Relaxed structures from a DFT study of In on Hf's site near the interface of amorphous HfO2 on amorphous In2O3

They can include metastable forms and reference structures, such as a clean host or a free molecule. Learned potentials proposed many of the starting structures, and made any amorphous part.

A periodic cell (Hf39In53O158, charge -1), relaxed in r2SCAN:
250
Lattice="11 0 0 0 11 0 0 0 26.2338" pbc="T T T"
O 10.888 9.495 0.014
Hf 7.724 8.141 0.206
Hf 5.576 5.489 0.319
O 9.531 7.155 0.267
O 5.844 9.476 0.261
O 10.989 4.58 0.407
O 3.891 6.459 0.533
In 9.843 0.236 0.635
O 1.067 0.84 0.573
In 1.81 5.699 0.559
O 7.735 0.873 0.75
O 2.72 3.682 0.997
O 2.794 9.677 1.119
In 5.729 0.351 1.391
In 0.76 2.919 1.421
In 4.325 8.298 1.417
O 3.78 1.276 1.597
O 6.495 7.199 1.642
O 8.664 9.339 1.668
O 9.901 1.991 1.896
In 10.72 8.321 1.894
In 7.924 2.873 2.041
O 5.578 4.612 2.1
O 1.504 7.238 2.074
In 2.118 0.153 2.45
O 6.096 2.024 2.642
In 4.184 3.076 2.698
O 1.006 4.746 2.896
O 8.256 4.74 3.002
O 0.196 10.181 3.061
O 5.615 10.168 3.223
O 1.364 1.952 3.293
In 7.477 9.18 3.329
In 6.499 5.937 3.448
O 4.248 7.504 3.396
In 10.148 5.333 3.618
O 10.031 7.455 3.743
In 2.354 6.438 3.784
In 10.276 1.431 3.919
O 8.236 2.008 4.096
O 3.493 4.514 4.173
O 7.157 7.575 4.498
O 2.668 10.56 4.501
In 6.327 0.95 4.574
O 4.336 2 4.649
In 1.566 3.605 4.665
O 10.42 3.418 4.764
In 4.222 9.047 4.852
O 7.889 10.436 4.929
In 0.78 9.585 5.034
O 2.229 8.043 5.273
O 6.412 5.002 5.409
In 8.289 3.574 5.534
O 1.257 5.588 5.557
In 8.953 7.515 5.649
O 10.697 0.462 5.689
O 9.222 5.485 5.671
In 4.789 3.714 5.818
In 3.188 0.865 6.142
O 6.674 2.379 6.231
O 5.079 10.684 6.162
O 1.815 2.542 6.433
O 10.357 8.888 6.467
O 4.608 7.915 6.636
In 8.975 10.539 6.666
In 10.747 4.935 7.023
In 2.613 6.725 6.985
In 6.011 6.339 7.15
O 4.171 5.199 7.225
O 7.581 7.884 7.183
O 9.61 3.099 7.418
In 0.312 1.58 7.533
O 4.194 2.34 7.465
O 1.867 10.888 7.609
In 5.983 1.367 7.897
In 5.697 9.333 7.893
O 1.566 5.012 8.118
O 7.381 10.761 8.064
O 10.083 6.457 8.306
O 10.102 0.103 8.393
In 2.956 3.602 8.56
O 7.274 5.136 8.584
O 1.686 7.688 8.561
In 0.369 9.269 8.583
O 4.674 10.957 9.015
In 8.268 7.16 9.08
O 5.926 7.632 9.098
In 8.681 3.485 9.344
O 1.486 2.158 9.356
In 2.638 0.345 9.624
O 6.597 2.379 9.621
In 0.716 6.046 9.716
O 9.55 8.862 9.675
O 10.454 4.333 9.952
In 8.594 10.801 9.996
O 4.03 4.221 10.177
In 6.022 4.486 10.18
O 1.339 9.964 10.435
O 9.295 1.8 10.623
O 6.649 10.012 10.803
In 5.544 0.816 10.897
In 0.33 2.856 11.097
O 7.913 7.306 11.163
O 3.557 7.443 11.222
In 5.667 8.011 11.157
O 7.825 4.266 11.295
O 3.569 1.169 11.354
O 0.448 7.155 11.429
O 1.659 4.748 11.497
O 5.733 5.911 11.715
In 9.683 8.267 11.798
In 1.988 8.597 11.881
In 3.65 5.44 11.983
O 9.018 10.276 12.048
In 8.261 2.596 12.442
O 6.73 1.18 12.508
O 0.913 1.54 12.72
In 7.652 5.876 12.739
O 10.213 3.675 12.86
In 0.218 5.498 12.929
In 3 2.289 13.08
O 4.47 3.716 13.098
O 5.856 8.673 13.172
In 7.2 10.257 13.241
O 0.217 9.041 13.274
O 9.483 6.8 13.387
In 10.457 10.968 13.356
O 3.143 9.092 13.545
O 9.255 1.569 14.018
O 1.634 3.813 14.13
O 4.035 6.137 14.109
O 7.189 3.501 14.178
O 3.659 1.029 14.601
Hf 0.12 2.641 14.602
O 6.73 6.043 14.588
O 0.732 6.433 14.697
Hf 4.546 8.118 14.73
O 8.789 9.347 14.659
Hf 5.368 4.359 14.804
In 2.259 10.444 14.824
O 0.503 0.539 15.143
Hf 10.466 8.02 15.113
O 6.902 0.368 15.15
In 2.434 5.542 15.496
Hf 7.941 2.23 15.622
O 9.696 3.66 15.643
O 1.224 8.817 15.705
O 6.243 8.472 15.818
O 3.64 3.831 15.943
O 3.885 9.787 16.075
Hf 4.937 0.649 16.195
O 5.927 2.607 16.291
O 9.236 6.558 16.271
Hf 7.161 6.852 16.448
O 3.458 7.247 16.365
Hf 8.093 10.081 16.478
O 9.143 0.847 16.594
O 0.895 2.452 16.6
O 5.715 5.379 16.718
O 10.066 9.393 16.903
Hf 9.422 4.757 17.287
Hf 0.102 0.765 17.398
O 1.709 5.049 17.435
Hf 2.303 8.512 17.367
O 8.063 3.259 17.476
O 6.262 10.728 17.481
O 3.687 1.176 17.643
Hf 2.579 3.17 17.613
O 7.855 8.382 17.772
O 1.553 10.427 17.848
Hf 6.248 3.998 17.997
O 0.678 7.499 18.135
O 7.668 5.63 18.252
O 4.405 3.461 18.564
O 10.582 4.452 18.832
Hf 9.937 8.62 18.8
O 8.492 10.389 18.826
O 10.087 1.554 19.046
O 1.499 1.672 18.953
Hf 6.587 9.679 19.117
O 3.172 9.038 19.207
Hf 2.931 0.162 19.347
Hf 1.23 5.814 19.349
O 5.852 7.839 19.376
O 3.176 6.244 19.611
O 2.134 3.883 19.663
O 9.082 7.186 19.905
O 4.971 10.719 19.907
Hf 0.248 2.924 20.131
O 6.155 4.465 20.09
Hf 7.165 6.399 20.203
O 10.522 9.894 20.241
Hf 8.953 0.595 20.429
Hf 4.089 3.678 20.521
Hf 4.043 7.673 20.509
O 7.215 1.792 20.597
O 0.531 7.412 20.659
O 3.682 1.705 20.786
O 7.191 10.237 21.064
O 0.296 4.904 21.21
O 1.946 10.749 21.216
O 9.591 2.482 21.35
O 8.438 5.135 21.305
Hf 5.623 0.777 21.52
O 5.501 6.646 21.517
Hf 0.867 9.092 21.72
Hf 7.46 3.483 21.828
Hf 9.926 6.524 21.828
O 1.096 2.457 22.007
O 3.205 4.718 22.004
O 7.817 7.598 21.991
O 2.811 8.057 22.057
O 5.384 2.85 22.155
O 9.345 0.11 22.377
O 10.033 8.518 22.64
O 4.278 10.923 22.735
Hf 2.482 1.052 22.819
Hf 8.06 9.549 22.879
Hf 1.329 4.438 23.026
O 6.481 4.768 23.217
O 0.661 6.454 23.229
Hf 10.247 1.776 23.285
Hf 6.513 6.789 23.37
O 6.806 0.305 23.535
O 8.222 2.761 23.514
Hf 4.459 4.385 23.618
O 6.178 8.817 23.652
O 0.829 0.587 23.834
O 3.009 2.81 23.823
O 1.176 9.031 23.817
O 9.217 6.276 23.895
O 10.765 3.643 24.015
O 4.587 6.421 23.987
Hf 2.647 7.301 24.009
O 2.508 5.222 24.525
Hf 5.049 10.299 24.537
Hf 10.489 7.863 24.677
O 8.601 9.009 24.8
O 3.155 0.417 24.873
O 3.545 8.904 24.919
O 9.377 1.111 25.026
Hf 7.449 1.754 25.099
In 9.404 4.739 25.32
O 6.91 6.548 25.424
O 4.983 3.878 25.521
O 5.495 1.129 25.587
O 1.297 7.384 25.611
Hf 1.796 10.076 25.553
In 3.545 2.236 25.878
O 7.847 3.588 26.183

A periodic cell (Hf39In53O158, charge -1), relaxed in r2SCAN:
250
Lattice="11 0 0 0 11 0 0 0 26.2338" pbc="T T T"
O 10.867 9.512 0.032
Hf 7.697 8.163 0.228
Hf 5.609 5.459 0.34
O 9.505 7.177 0.292
O 5.81 9.478 0.284
O 10.97 4.59 0.429
O 3.912 6.428 0.54
In 9.804 0.244 0.623
O 1.055 0.841 0.573
In 1.806 5.703 0.551
O 7.704 0.898 0.746
O 2.705 3.687 0.996
O 2.782 9.674 1.125
In 5.709 0.344 1.409
In 0.75 2.918 1.426
In 4.303 8.279 1.408
O 3.761 1.275 1.605
O 6.524 7.176 1.664
O 8.651 9.371 1.679
O 9.894 1.984 1.887
In 10.714 8.323 1.905
In 7.914 2.858 2.053
O 5.578 4.593 2.121
O 1.505 7.236 2.078
In 2.115 0.143 2.46
O 6.085 2.014 2.654
In 4.176 3.062 2.708
O 1.017 4.736 2.896
O 8.247 4.694 3.075
O 0.205 10.162 3.088
O 5.631 10.152 3.239
O 1.361 1.938 3.289
In 7.491 9.149 3.349
O 4.262 7.478 3.385
In 6.489 5.926 3.465
In 10.16 5.316 3.623
O 9.991 7.432 3.723
In 2.361 6.414 3.776
In 10.282 1.384 3.905
O 8.244 1.943 4.074
O 3.493 4.497 4.184
O 7.142 7.558 4.53
O 2.699 10.524 4.487
In 6.338 0.914 4.564
O 4.333 1.976 4.644
O 10.417 3.385 4.729
In 1.562 3.583 4.668
In 4.255 9.015 4.851
O 7.905 10.394 4.953
In 0.822 9.568 5.064
O 2.26 8.009 5.274
O 6.416 4.975 5.406
In 8.297 3.55 5.477
O 1.236 5.566 5.545
In 8.961 7.483 5.65
O 10.707 0.42 5.681
O 9.239 5.456 5.687
In 4.8 3.679 5.817
In 3.209 0.832 6.123
O 6.684 2.36 6.195
O 5.119 10.664 6.155
O 1.825 2.495 6.415
O 10.384 8.835 6.468
O 4.644 7.881 6.634
In 9.001 10.49 6.677
In 10.749 4.876 7.043
In 2.633 6.667 6.965
In 6.037 6.295 7.139
O 4.198 5.161 7.227
O 7.605 7.853 7.201
O 9.612 3.021 7.356
In 0.332 1.514 7.505
O 4.214 2.29 7.457
O 1.891 10.804 7.545
In 6.009 1.298 7.829
In 5.75 9.263 7.894
O 1.607 4.948 8.074
O 7.413 10.707 8.084
O 10.114 6.418 8.328
O 10.146 0.029 8.395
O 7.31 5.094 8.544
O 1.721 7.617 8.549
In 2.983 3.541 8.565
In 0.381 9.177 8.572
O 4.708 10.883 8.964
In 8.284 7.093 9.089
O 5.961 7.569 9.125
O 1.539 2.05 9.306
In 8.707 3.393 9.281
O 6.633 2.333 9.546
In 2.672 0.231 9.562
In 0.766 5.96 9.692
O 9.56 8.811 9.691
O 10.536 4.181 9.807
In 8.619 10.72 10.024
In 6.074 4.442 10.14
O 4.092 4.138 10.165
O 1.391 9.86 10.395
O 9.307 1.695 10.573
In 5.566 0.784 10.794
O 6.645 9.955 10.824
In 0.367 2.696 11.011
O 7.896 4.202 11.215
O 7.95 7.227 11.182
In 5.709 7.934 11.198
O 3.599 1.086 11.278
O 3.6 7.376 11.262
O 1.722 4.668 11.387
O 0.479 7.081 11.392
O 5.783 5.821 11.726
In 9.72 8.204 11.78
In 2.018 8.538 11.896
In 3.692 5.367 11.956
O 8.968 10.177 12.145
O 6.683 1.198 12.435
In 8.297 2.51 12.362
O 1.01 1.482 12.706
O 10.272 3.558 12.679
In 7.724 5.75 12.722
In 0.297 5.366 12.822
In 3.051 2.195 12.998
O 4.419 3.695 13.12
O 5.876 8.628 13.223
O 0.251 8.97 13.227
In 7.088 10.295 13.195
O 9.569 6.694 13.364
O 3.147 9.027 13.587
In 10.287 10.739 13.675
O 9.261 1.506 13.964
O 7.153 3.467 14.025
O 1.629 3.838 14.094
O 4.184 6.109 14.164
Hf 0.178 2.557 14.446
O 0.939 6.44 14.466
O 3.697 0.993 14.578
O 6.929 5.959 14.602
Hf 5.434 4.388 14.78
Hf 4.592 8.087 14.817
In 2.28 10.401 14.839
O 9.018 9.307 14.872
Hf 10.558 7.794 15.001
O 6.926 0.327 15.116
O 0.578 0.57 15.205
O 9.691 3.699 15.215
In 2.494 5.521 15.451
Hf 8.006 2.378 15.564
O 1.106 8.815 15.761
O 6.26 8.301 15.918
O 3.61 3.832 15.973
O 3.912 9.791 16.095
Hf 4.978 0.688 16.167
O 6.029 2.626 16.314
O 9.53 6.426 16.291
O 3.364 7.253 16.37
Hf 7.355 6.765 16.476
O 9.102 1.013 16.594
O 0.61 2.693 16.619
O 5.757 5.352 16.635
Hf 8.165 10.177 16.578
Hf 10.216 4.568 16.928
O 8.265 3.641 17.246
O 1.314 5.101 17.266
O 10.184 9.889 17.274
Hf 0.062 0.766 17.437
Hf 2.279 8.556 17.408
O 6.235 10.694 17.436
O 3.678 1.315 17.588
Hf 2.603 3.17 17.616
O 8.114 8.389 17.677
O 1.683 10.52 17.789
Hf 6.379 4.088 17.999
O 0.637 7.593 18.186
O 7.383 5.858 18.359
O 4.417 3.631 18.522
O 1.477 1.731 18.901
O 10.484 4.466 18.923
Hf 9.943 8.669 18.884
O 8.334 10.474 18.902
O 10.067 1.557 19.091
O 3.202 9.121 19.218
Hf 6.477 9.776 19.171
Hf 2.917 0.228 19.344
Hf 1.101 5.877 19.381
O 5.821 7.947 19.447
O 3.044 6.366 19.493
O 2.106 3.976 19.569
O 4.956 10.903 19.872
O 9.002 7.279 20.003
Hf 0.205 2.971 20.124
O 6.165 4.445 20.15
Hf 7.109 6.449 20.253
O 10.449 9.975 20.328
Hf 8.904 0.64 20.474
Hf 4.093 3.735 20.495
Hf 3.973 7.693 20.5
O 7.183 1.848 20.625
O 0.453 7.498 20.666
O 3.633 1.797 20.784
O 7.088 10.289 21.139
O 0.282 4.979 21.219
O 1.918 10.804 21.185
O 9.557 2.538 21.372
O 8.413 5.194 21.358
O 5.412 6.669 21.519
Hf 5.597 0.855 21.568
Hf 7.43 3.546 21.847
Hf 0.821 9.164 21.759
Hf 9.866 6.589 21.87
O 1.073 2.527 21.995
O 3.175 4.762 21.969
O 2.756 8.114 22.042
O 7.757 7.655 22.083
O 5.347 2.892 22.197
O 9.266 0.172 22.429
O 9.989 8.576 22.683
O 4.232 10.963 22.732
Hf 2.44 1.11 22.807
Hf 8.007 9.595 22.925
Hf 1.298 4.483 23.018
O 6.431 4.83 23.229
O 0.654 6.518 23.221
Hf 10.204 1.835 23.296
Hf 6.415 6.849 23.393
O 6.751 0.375 23.574
O 8.184 2.83 23.551
Hf 4.412 4.423 23.613
O 6.125 8.878 23.693
O 0.781 0.627 23.788
O 2.971 2.851 23.821
O 1.146 9.078 23.841
O 9.234 6.314 23.942
O 10.743 3.696 24.021
O 4.506 6.471 23.966
Hf 2.592 7.341 24.003
O 2.47 5.252 24.525
Hf 4.994 10.347 24.551
Hf 10.459 7.903 24.706
O 8.57 9.064 24.843
O 3.103 0.457 24.866
O 3.509 8.937 24.927
O 9.345 1.185 25.049
Hf 7.403 1.803 25.114
In 9.383 4.766 25.347
O 6.867 6.591 25.421
O 4.965 3.895 25.505
O 5.451 1.154 25.62
O 1.272 7.406 25.628
Hf 1.776 10.101 25.582
In 3.524 2.258 25.882
O 7.785 3.66 26.222

A periodic cell (Hf39In53O158, charge +1), relaxed in r2SCAN:
250
Lattice="11 0 0 0 11 0 0 0 26.2338" pbc="T T T"
Hf 7.715 8.149 0.188
Hf 5.658 5.437 0.303
O 9.524 7.179 0.271
O 5.826 9.483 0.276
O 10.958 4.589 0.4
In 1.823 5.669 0.462
O 3.94 6.391 0.491
O 1.028 0.853 0.585
In 9.807 0.247 0.653
O 7.694 0.924 0.759
O 2.683 3.68 0.996
O 2.756 9.675 1.124
In 4.272 8.268 1.292
In 5.686 0.358 1.396
In 0.715 2.921 1.41
O 3.739 1.285 1.6
O 6.528 7.16 1.597
O 8.659 9.393 1.627
In 10.734 8.314 1.843
O 9.861 2.014 1.93
In 7.873 2.881 2.031
O 1.504 7.183 2.006
O 5.583 4.592 2.103
In 2.082 0.159 2.449
O 6.062 2.017 2.668
In 4.171 3.079 2.681
O 0.927 4.7 2.908
O 0.193 10.142 3.039
O 8.16 4.702 3.178
O 5.594 10.191 3.24
O 1.296 1.942 3.313
O 4.293 7.454 3.323
In 7.48 9.247 3.278
In 6.263 6.065 3.441
In 10.105 5.37 3.588
In 2.352 6.41 3.701
O 9.993 7.47 3.691
In 10.235 1.486 3.97
O 8.204 2.006 4.098
O 3.471 4.531 4.143
O 7.082 7.66 4.452
O 2.656 10.559 4.497
In 6.302 0.954 4.588
In 1.565 3.585 4.636
O 4.29 2.023 4.653
In 4.234 9.047 4.773
O 10.377 3.47 4.916
O 7.897 10.442 4.926
In 0.765 9.564 4.995
O 2.238 8.028 5.161
In 8.083 3.76 5.275
O 6.274 5.1 5.388
O 1.256 5.595 5.503
In 8.867 7.586 5.559
O 10.705 0.47 5.706
O 9.156 5.564 5.697
In 4.726 3.718 5.832
In 3.188 0.865 6.124
O 5.087 10.694 6.117
O 6.638 2.474 6.205
O 1.824 2.556 6.432
O 10.329 8.872 6.443
O 4.575 7.912 6.587
In 8.984 10.569 6.657
In 10.741 4.811 6.83
In 2.603 6.711 6.861
In 5.939 6.341 7.188
O 7.548 7.909 7.161
O 4.099 5.186 7.255
O 4.178 2.337 7.503
In 0.331 1.595 7.561
O 1.868 10.885 7.592
O 9.822 3.118 7.714
In 5.714 9.365 7.804
In 6.024 1.445 7.907
O 1.483 4.978 8.072
O 7.402 10.818 8.053
O 1.538 7.68 8.344
O 10.115 0.097 8.416
In 0.402 9.372 8.521
In 2.922 3.62 8.57
O 7.135 5.157 8.614
O 9.789 5.927 8.552
O 4.714 10.918 8.959
In 8.147 7.205 9.064
O 5.885 7.693 9.076
O 1.526 2.101 9.41
In 9.056 3.987 9.46
In 0.653 6.176 9.517
In 2.71 0.288 9.567
O 9.601 8.783 9.604
O 6.424 2.327 9.734
In 8.627 10.813 9.991
In 5.98 4.354 10.185
O 3.888 4.272 10.272
O 1.417 9.887 10.379
O 9.339 1.852 10.611
O 10.904 4.447 10.557
O 6.723 9.961 10.779
In 5.588 0.716 10.866
In 5.678 7.993 11.142
In 0.329 2.477 11.175
O 7.921 7.306 11.156
O 3.616 0.994 11.337
O 7.932 4.283 11.256
O 3.57 7.367 11.261
O 0.57 7.044 11.364
O 5.782 5.859 11.666
In 9.738 8.239 11.691
In 2.03 8.58 11.899
In 3.768 5.428 12.116
O 9.043 10.233 12.054
In 8.273 2.55 12.413
O 6.741 1.139 12.508
O 1.882 4.2 12.549
In 0.014 5.393 12.649
In 7.619 5.862 12.733
O 1.024 1.382 12.83
O 10.266 3.506 12.948
In 3.203 2.114 13.017
O 4.594 3.639 13.119
O 5.879 8.643 13.161
O 0.236 8.9 13.181
O 9.485 6.755 13.289
In 7.202 10.234 13.253
O 3.154 9.074 13.578
In 10.336 10.728 13.606
O 9.285 1.496 14.023
O 1.841 3.719 13.97
O 7.266 3.517 14.121
O 4.108 6.116 14.153
O 0.782 6.232 14.465
O 3.699 0.963 14.632
Hf 0.126 2.496 14.586
O 6.793 6.024 14.607
Hf 5.419 4.33 14.84
Hf 4.584 8.128 14.771
O 8.97 9.317 14.769
In 2.265 10.406 14.882
Hf 10.544 7.756 14.966
O 6.968 0.337 15.155
O 0.49 0.442 15.202
In 2.466 5.591 15.52
Hf 7.96 2.24 15.595
O 9.751 3.597 15.635
O 1.149 8.702 15.683
O 6.28 8.458 15.824
O 3.617 3.853 15.913
O 3.919 9.766 16.085
Hf 4.979 0.635 16.221
O 5.935 2.629 16.228
O 9.316 6.511 16.202
O 3.454 7.267 16.364
O 0.993 2.421 16.494
Hf 7.226 6.863 16.458
O 9.162 0.941 16.605
Hf 8.2 10.137 16.57
O 5.742 5.404 16.723
O 10.21 9.761 17.201
Hf 9.46 4.715 17.261
Hf 0.111 0.711 17.439
O 8.057 3.272 17.442
O 1.655 5.049 17.397
Hf 2.287 8.515 17.385
O 6.301 10.709 17.477
Hf 2.58 3.166 17.599
O 3.754 1.215 17.653
O 8.025 8.387 17.722
O 1.709 10.464 17.739
Hf 6.272 4.031 18.01
O 0.667 7.501 18.123
O 7.72 5.644 18.238
O 4.41 3.52 18.533
O 10.578 4.43 18.828
O 1.498 1.662 18.922
Hf 10.005 8.643 18.883
O 8.421 10.428 18.896
O 10.088 1.553 19.07
O 3.175 9.042 19.199
Hf 6.566 9.694 19.151
Hf 2.957 0.173 19.337
Hf 1.212 5.812 19.341
O 5.876 7.83 19.315
O 2.128 3.882 19.633
O 3.153 6.256 19.571
O 9.06 7.219 19.94
O 4.973 10.738 19.902
Hf 0.246 2.92 20.133
O 6.169 4.481 20.08
Hf 7.178 6.412 20.202
O 10.535 9.957 20.284
Hf 8.93 0.632 20.459
Hf 4.09 3.695 20.499
Hf 4.04 7.668 20.481
O 7.202 1.823 20.613
O 0.497 7.466 20.607
O 3.695 1.727 20.759
O 7.143 10.258 21.108
O 0.299 4.93 21.184
O 1.964 10.767 21.202
O 8.441 5.154 21.315
O 9.58 2.514 21.37
Hf 5.613 0.806 21.531
O 5.5 6.668 21.478
Hf 0.88 9.116 21.724
Hf 7.459 3.512 21.846
Hf 9.92 6.55 21.83
O 1.094 2.472 21.995
O 3.198 4.732 21.978
O 7.805 7.619 22.011
O 2.813 8.077 22.021
O 5.373 2.88 22.157
O 9.311 0.144 22.406
O 10.032 8.545 22.638
O 4.267 10.948 22.74
Hf 2.463 1.068 22.817
Hf 8.051 9.568 22.892
Hf 1.326 4.455 22.999
O 6.465 4.803 23.209
O 0.694 6.493 23.175
Hf 10.231 1.8 23.305
Hf 6.465 6.828 23.353
O 6.792 0.35 23.567
O 8.214 2.825 23.554
Hf 4.448 4.397 23.599
O 6.165 8.853 23.665
O 0.809 0.607 23.831
O 2.993 2.826 23.809
O 1.19 9.06 23.805
O 9.265 6.293 23.899
O 4.547 6.445 23.921
O 10.771 3.669 24.005
Hf 2.635 7.323 23.978
O 2.492 5.235 24.513
Hf 5.03 10.325 24.541
Hf 10.484 7.888 24.668
O 8.601 9.033 24.799
O 3.13 0.431 24.87
O 3.54 8.906 24.946
O 9.354 1.168 25.059
Hf 7.412 1.778 25.101
In 9.383 4.737 25.297
O 6.911 6.569 25.379
O 4.973 3.869 25.496
O 5.461 1.141 25.605
O 1.288 7.397 25.589
Hf 1.775 10.093 25.552
In 3.518 2.252 25.868
O 7.767 3.682 26.217
O 10.874 9.516 26.227

A periodic cell (Hf39In53O158, charge +1), relaxed in r2SCAN:
250
Lattice="11 0 0 0 11 0 0 0 26.2338" pbc="T T T"
O 7.725 3.771 0.038
O 9.524 7.099 0.22
Hf 7.709 8.124 0.187
Hf 5.741 5.352 0.3
O 5.839 9.45 0.276
O 0.01 4.584 0.397
In 1.871 5.663 0.456
O 4.001 6.333 0.471
O 1.042 0.813 0.609
In 9.834 0.24 0.691
O 7.704 0.906 0.83
O 2.701 3.656 1.01
O 2.782 9.644 1.131
In 4.28 8.21 1.274
In 5.681 0.324 1.431
In 0.734 2.915 1.43
O 3.743 1.257 1.629
O 6.59 7.089 1.585
O 8.685 9.35 1.613
In 10.761 8.278 1.83
O 9.879 2.019 1.949
O 1.553 7.169 1.996
In 7.878 2.875 2.068
O 5.61 4.556 2.121
In 2.099 0.135 2.464
O 6.073 1.99 2.692
In 4.188 3.057 2.696
O 0.957 4.693 2.915
O 0.219 10.106 3.027
O 8.187 4.691 3.193
O 1.317 1.928 3.323
O 4.332 7.435 3.315
In 7.528 9.243 3.285
O 5.632 10.167 3.261
In 6.301 6.042 3.446
In 10.132 5.352 3.598
In 2.387 6.394 3.703
O 10.025 7.454 3.676
In 10.257 1.492 3.992
O 8.226 2.006 4.12
O 3.501 4.519 4.144
O 7.118 7.649 4.444
O 2.687 10.547 4.506
In 6.333 0.943 4.612
In 1.599 3.576 4.643
O 4.317 2.013 4.667
In 4.273 9.032 4.774
O 10.411 3.468 4.917
O 7.944 10.439 4.927
In 0.795 9.551 4.991
O 2.277 8.018 5.154
In 8.123 3.752 5.313
O 6.318 5.092 5.401
O 1.295 5.592 5.504
In 8.901 7.58 5.556
O 10.745 0.458 5.709
O 9.195 5.562 5.684
In 4.767 3.709 5.833
In 3.221 0.857 6.134
O 5.123 10.685 6.127
O 6.672 2.464 6.225
O 1.86 2.554 6.435
O 10.368 8.861 6.438
O 4.611 7.917 6.6
In 9.023 10.554 6.667
In 10.784 4.827 6.828
In 2.637 6.714 6.866
O 7.58 7.921 7.15
O 4.133 5.194 7.222
In 5.975 6.342 7.199
O 4.219 2.323 7.503
In 0.366 1.606 7.572
O 1.912 10.897 7.612
O 9.839 3.122 7.674
In 5.744 9.37 7.819
In 6.064 1.443 7.934
O 1.519 4.978 8.083
O 7.446 10.809 8.071
O 10.154 0.104 8.412
O 1.591 7.687 8.358
O 9.845 5.967 8.49
In 0.463 9.386 8.523
In 2.979 3.632 8.557
O 7.216 5.171 8.609
In 8.212 7.227 9.044
O 4.764 10.93 8.995
O 5.949 7.698 9.087
O 1.568 2.139 9.395
In 9.091 3.98 9.427
In 0.675 6.177 9.518
In 2.759 0.336 9.582
O 9.663 8.792 9.596
O 6.537 2.314 9.744
In 8.678 10.856 9.997
O 4.057 4.324 10.141
In 6.091 4.361 10.199
O 1.467 9.923 10.382
O 9.478 1.879 10.624
O 10.808 4.522 10.558
O 6.75 9.992 10.841
In 5.615 0.769 10.918
O 7.985 7.339 11.147
In 0.489 2.629 11.208
In 5.734 7.978 11.157
O 3.637 1.084 11.349
O 8.001 4.272 11.254
O 3.645 7.383 11.274
O 0.671 7.068 11.362
O 5.843 5.848 11.726
In 9.829 8.243 11.672
In 2.098 8.602 11.863
In 3.757 5.387 12.012
O 9.112 10.242 12.024
O 2.021 4.145 12.107
In 8.419 2.553 12.393
O 6.856 1.178 12.503
In 0.295 5.362 12.656
In 7.773 5.869 12.669
O 1.003 1.393 12.904
In 3.113 2.285 12.988
O 10.416 3.541 13.052
O 4.668 3.653 13.083
O 9.63 6.727 13.248
O 5.875 8.672 13.169
O 0.276 8.931 13.183
In 7.247 10.237 13.193
In 10.412 10.796 13.536
O 3.149 9.085 13.583
O 9.284 1.498 14.066
O 7.359 3.563 14.073
O 4.114 6.1 14.187
O 6.899 6.078 14.531
O 0.839 6.217 14.53
O 3.709 0.984 14.55
Hf 0.137 2.49 14.716
O 2.107 3.439 14.656
Hf 5.591 4.409 14.654
Hf 4.578 8.161 14.736
O 8.928 9.316 14.709
In 2.251 10.463 14.836
Hf 10.542 7.757 14.923
O 6.898 0.352 15.138
O 0.461 0.445 15.268
Hf 7.915 2.215 15.571
In 2.514 5.682 15.618
O 3.164 3.56 15.707
O 9.69 3.591 15.663
O 1.141 8.717 15.654
O 6.28 8.504 15.796
O 5.825 2.722 16.095
O 3.895 9.812 16.071
Hf 4.908 0.666 16.178
O 9.296 6.526 16.203
Hf 7.209 6.885 16.404
O 3.495 7.329 16.421
Hf 8.117 10.089 16.492
O 9.052 0.903 16.642
O 5.651 5.429 16.562
O 0.73 2.383 16.718
O 10.123 9.688 17.15
Hf 9.378 4.71 17.258
O 7.942 3.274 17.41
O 1.704 5.017 17.429
Hf 2.228 8.551 17.359
Hf 10.953 0.641 17.532
O 6.286 10.765 17.486
O 3.64 1.245 17.626
O 7.921 8.398 17.724
O 1.649 10.474 17.735
Hf 2.375 3.021 17.753
Hf 6.145 4.073 17.895
O 0.656 7.473 18.104
O 7.612 5.664 18.153
O 4.237 3.678 18.366
O 10.524 4.458 18.82
Hf 9.973 8.627 18.869
O 1.367 1.592 19.037
O 8.443 10.345 19.011
O 9.947 1.592 19.115
Hf 6.542 9.705 19.136
O 3.039 8.967 19.239
Hf 2.853 0.132 19.338
Hf 1.164 5.797 19.34
O 5.81 7.86 19.336
O 1.994 3.843 19.67
O 3.168 6.089 19.679
O 4.861 10.701 19.803
O 6.069 4.522 19.941
O 9.044 7.168 19.891
Hf 7.132 6.409 20.144
Hf 0.115 2.933 20.199
O 10.685 9.937 20.175
Hf 4.012 3.896 20.409
Hf 8.779 0.692 20.503
O 3.693 1.834 20.512
Hf 4.006 7.619 20.48
O 7.114 1.901 20.575
O 0.492 7.407 20.611
O 7.012 10.38 21.133
O 0.206 4.91 21.213
Hf 5.415 0.949 21.294
O 8.337 5.165 21.302
O 2.029 10.773 21.274
O 9.475 2.557 21.421
O 5.468 6.58 21.446
Hf 0.885 9.091 21.685
Hf 9.864 6.548 21.821
Hf 7.38 3.534 21.891
O 7.752 7.647 21.948
O 1.009 2.449 22.041
O 5.26 3.001 22.042
O 3.083 4.707 21.999
O 2.804 8.065 22.014
O 9.285 0.137 22.377
O 10.024 8.545 22.583
O 4.376 0.18 22.779
Hf 2.385 1.069 22.901
Hf 7.991 9.581 22.904
Hf 1.248 4.457 23.04
O 0.648 6.493 23.199
O 6.434 4.78 23.266
Hf 6.447 6.817 23.321
Hf 10.164 1.808 23.355
O 8.079 2.701 23.54
Hf 4.39 4.393 23.59
O 6.077 8.824 23.581
O 2.931 2.825 23.848
O 1.182 9.068 23.781
O 6.957 0.153 23.921
O 0.747 0.614 23.896
O 9.212 6.294 23.854
O 4.511 6.437 23.855
O 10.655 3.696 24.014
Hf 2.629 7.324 23.974
O 2.458 5.24 24.524
Hf 5.048 10.323 24.547
Hf 10.479 7.884 24.624
O 8.59 8.953 24.759
O 3.105 0.39 24.873
O 3.549 8.886 24.935
O 9.376 1.237 25.142
Hf 7.391 1.734 25.177
O 6.876 6.585 25.346
In 9.374 4.849 25.399
O 4.949 3.846 25.472
O 1.3 7.43 25.593
Hf 1.773 10.036 25.583
O 5.423 1.144 25.658
In 3.511 2.221 25.891
O 10.849 9.486 26.217
